C$_{7}$H$_{7}$MnN$_{7}$O (space group Cc) / r²SCAN+rVV10 / avg. spin mag. moment per Mn (own + induced) 5 μB